crystal; space group; method; result
tetragonal Ca2 Ni3 Pd1 Sb4; P-4m2, No. 115; r²SCAN; "magnitude of CQ(Pd) 9.15 MHz; frequency of the uppermost Pd NQR line 2.75 MHz"
tetragonal Al4 La2 Pt3 Sc1; P-4m2, No. 115; r²SCAN; "magnitude of CQ(Sc) 2.86 MHz; frequency of the uppermost Sc NQR line 0.613 MHz"
CaLa2SnN; P4/mmm; r2SCAN+rVV10; "magnitude of CQ(La) 135 MHz; frequency of the uppermost La NQR line 28.9 MHz; main component Vzz of the EFG tensor at Sn -3.63 ×10²¹ V/m²; η of the EFG at Sn 0.00; main component Vzz of the EFG tensor at N 2.47 ×10²¹ V/m²; η of the EFG at N 0.00"
orthorhombic Ru1 Sc1 Zr2; Immm, No. 71; r²SCAN; "magnitude of CQ(Zr) 31.6 MHz; frequency of the uppermost Zr NQR line 9.33 MHz; main component Vzz of the EFG tensor at Ru -7.90 ×10²¹ V/m²; η of the EFG at Ru 0.72; magnitude of CQ(Ru) 87.8 MHz; frequency of the uppermost Ru NQR line 24.3 MHz"
hexagonal Ge2 In3 Mn1 Y3; P-62m, No. 189; r²SCAN; "magnitude of CQ(Ge) 46.1 MHz; frequency of the uppermost Ge NQR line 7.68 MHz"
orthorhombic Al1 Ca1 Ir1; Pbcm, No. 57; r²SCAN; "magnitude of CQ(Al) 10.5 MHz; frequency of the uppermost Al NQR line 2.90 MHz"
tetragonal F1 Ga1 O1; P4₁2₁2, No. 92; r²SCAN; "magnitude of CQ(O) 6.67 MHz; frequency of the uppermost O NQR line 1.99 MHz; main component Vzz of the EFG tensor at F -8.02 ×10²¹ V/m²; η of the EFG at F 0.56"
orthorhombic Si1 Ta2 Zr1; Cmcm, No. 63; r²SCAN; "magnitude of CQ(Ta) 1220 MHz; frequency of the uppermost Ta NQR line 250 MHz; main component Vzz of the EFG tensor at Si -0.70 ×10²¹ V/m²; η of the EFG at Si 0.87"
La2CuGaS5; Cmc21; r²SCAN; "magnitude of CQ(Ga) 10.6 MHz; frequency of the uppermost Ga NQR line 6.07 MHz"
tetragonal In1 Pt2 Sc1 Sr1; I-4m2, No. 119; r²SCAN; "magnitude of CQ(Sc) 11.4 MHz; frequency of the uppermost Sc NQR line 2.45 MHz; main component Vzz of the EFG tensor at In 4.73 ×10²¹ V/m²; η of the EFG at In 0.00; magnitude of CQ(In) 88.2 MHz; frequency of the uppermost In NQR line 14.7 MHz"
orthorhombic Cr1 F5 Mg1; Immm, No. 71; r2SCAN+U; "magnitude of CQ(Cr) 3.03 MHz; frequency of the uppermost Cr NQR line 1.57 MHz"
BaCu2Zn2As3; Cmcm; r²SCAN; "magnitude of CQ(Cu) 7.66 MHz; frequency of the uppermost Cu NQR line 4.23 MHz; main component Vzz of the EFG tensor at Zn 2.59 ×10²¹ V/m²; η of the EFG at Zn 0.56; magnitude of CQ(Zn) 7.65 MHz; frequency of the uppermost Zn NQR line 2.18 MHz"
orthorhombic KGaH₄ (potassium tetrahydrogallate); Pnma, No. 62; r²SCAN; "magnitude of CQ(Ga) 7.15 MHz; frequency of the uppermost Ga NQR line 3.67 MHz"
tetragonal AmOCl (americium(III) oxychloride); P4/nmm, No. 129; r²SCAN; "magnitude of CQ(Cl) 2.03 MHz; frequency of the uppermost Cl NQR line 1.01 MHz"
orthorhombic Al1 Mg1 Pd1; Pnma, No. 62; r²SCAN; "magnitude of CQ(Pd) 74.2 MHz; frequency of the uppermost Pd NQR line 22.3 MHz; main component Vzz of the EFG tensor at Al -1.44 ×10²¹ V/m²; η of the EFG at Al 0.95; magnitude of CQ(Al) 5.09 MHz; frequency of the uppermost Al NQR line 1.36 MHz"
tetragonal Ru3 Sc2 Ti1; P4/mmm, No. 123; r²SCAN; "magnitude of CQ(Ti) 0.690 MHz; frequency of the uppermost Ti NQR line 0.148 MHz"
triclinic C₁₂H₁₄ClN₄O₇Re; P-1, No. 2; r2SCAN+rVV10; "magnitude of CQ(Cl) 0.935 MHz; frequency of the uppermost Cl NQR line 0.480 MHz"
hexagonal Al1 Ga4 Mg1; P6/mmm, No. 191; r²SCAN; "magnitude of CQ(Ga) 10.2 MHz; frequency of the uppermost Ga NQR line 5.12 MHz; main component Vzz of the EFG tensor at Al -0.70 ×10²¹ V/m²; η of the EFG at Al 0.06; magnitude of CQ(Al) 2.48 MHz; frequency of the uppermost Al NQR line 0.744 MHz"
monoclinic Ba3 Li1 O6 Tc1; C2/c, No. 15; r²SCAN; "magnitude of CQ(Tc) 27.8 MHz; frequency of the uppermost Tc NQR line 4.60 MHz"
orthorhombic C₄H₇NO₂S; P2₁2₁2₁, No. 19; r2SCAN+rVV10; "magnitude of CQ(S) 45.2 MHz; frequency of the uppermost S NQR line 23.9 MHz"
orthorhombic Cu1 O1 Zr3; Cmcm, No. 63; r²SCAN; "magnitude of CQ(O) 0.378 MHz; frequency of the uppermost O NQR line 0.101 MHz"
tetragonal Ga3 Ge4 Ni1 Sr2; P-4m2, No. 115; r²SCAN; "magnitude of CQ(Ni) 6.19 MHz; frequency of the uppermost Ni NQR line 3.10 MHz"
tetragonal Bi1 In2 Ir1 La1; P4/mmm, No. 123; r2SCAN+rVV10; "magnitude of CQ(In) 788 MHz; frequency of the uppermost In NQR line 131 MHz; main component Vzz of the EFG tensor at Bi 30.4 ×10²¹ V/m²; η of the EFG at Bi 0.00; magnitude of CQ(Bi) 311 MHz; frequency of the uppermost Bi NQR line 51.8 MHz"
RbCrP2Se3S4; C2; r2SCAN+rVV10; "magnitude of CQ(Cr) 0.635 MHz; frequency of the uppermost Cr NQR line 0.318 MHz; main component Vzz of the EFG tensor at P 2.35 ×10²¹ V/m²; η of the EFG at P 0.38"